Computed values

We ran HSE06 on the Ag2AsS3 (0 1 0) surface (Imm2) (5.7 Å thick film) and found that its mean density of states in a window of roughly ±0.2 eV centred on EF is 0.070 states/eV per atom. When a (100) film of Nb2In5 (about 10 Å thick) is calculated with PBEsol, the mean density of states in a window of roughly ±0.2 eV centred on EF is 0.838 states/eV per atom. When RuIr2Cu2Al4 (I-4m2) is calculated with HSE12s, the mean density of states in a window of roughly ±0.2 eV centred on EF is 0.590 states/eV per atom. We ran vdW-DF3-opt1 on InGa2N2As (P3m1) and found that its mean density of states in a window of roughly ±0.2 eV centred on EF is 0.089 states/eV per atom. We ran PBEsol on RuRh4Al5 (P4/mmm) and found that its mean density of states in a window of roughly ±0.2 eV centred on EF is 0.227 states/eV per atom, its VRH shear modulus G is 119.6 GPa, its Young's modulus E in the Hill approximation is 302.4 GPa, its elastic constant C11 is 367.1 GPa, its elastic constant C12 is 139.9 GPa and its elastic constant C13 is 133.7 GPa. We ran r2SCAN+SOC on the (100) surface of In3SbTe2 (Immm) (8.6 Å film) and found that its mean density of states in a window of roughly ±0.2 eV centred on EF is 0.259 states/eV per atom. We ran PBEsol on BaRh2In (R-3m) and found that its mean density of states in a window of roughly ±0.2 eV centred on EF is 0.762 states/eV per atom, its mean Fermi speed is 3.547 10⁵ m/s, its VRH shear modulus G is 27.76 GPa, its Young's modulus E in the Hill approximation is 73.34 GPa, its elastic constant C11 is 174.5 GPa and its elastic constant C12 is 84.75 GPa. When the (101) surface of Y5PtAu4 (P4/mmm) (10.4 Å film) is calculated with PBEsol, the mean density of states in a window of roughly ±0.2 eV centred on EF is 0.702 states/eV per atom. We ran rMS-RPBEl on Ge2C (I41/amd) and found that its mean density of states in a window of roughly ±0.2 eV centred on EF is 0.114 states/eV per atom. We ran HSE06 on the BaCu2Al (10-10) surface (P63/mmc) (11.1 Å thick film) (remark: doubtful) and found that its mean density of states in a window of roughly ±0.2 eV centred on EF is 0.355 states/eV per atom. We ran PBEsol on the Sc5NO5 (1 0 0) surface (C2/m) (4.7 Å thick film) and found that its mean density of states in a window of roughly ±0.2 eV centred on EF is 0.511 states/eV per atom. We ran r2SCAN on the Ti3Zn2Ga (1 0 0) surface (Cmmm) (7.9 Å thick film) and found that its mean density of states in a window of roughly ±0.2 eV centred on EF is 1.083 states/eV per atom. When the CoCrP2 (0 1 0) surface (P21/m) (9.2 Å thick film) is calculated with r2SCAN, the mean density of states in a window of roughly ±0.2 eV centred on EF is 0.529 states/eV per atom, the spin polarization near the Fermi level is -12.27 % and the largest local spin magnetic moment μ_spin is 2.149 Bohr magnetons. We ran r2SCAN+SOC on the (001) surface of Pd2Ge3 (Pnma) (6.3 Å film) and found that its mean density of states in a window of roughly ±0.2 eV centred on EF is 0.451 states/eV per atom. We ran HSE06 on MnCoGa (I4mm) and found that its mean density of states in a window of roughly ±0.2 eV centred on EF is 0.194 states/eV per atom, its spin polarization near the Fermi level is 22.02 % and its largest local spin magnetic moment μ_spin is 3.768 Bohr magnetons. When the Zr5AgIn4 (1 0 1) surface (P4/mmm) (9.2 Å thick film) is calculated with rev-vdW-DF2, the mean density of states in a window of roughly ±0.2 eV centred on EF is 0.940 states/eV per atom.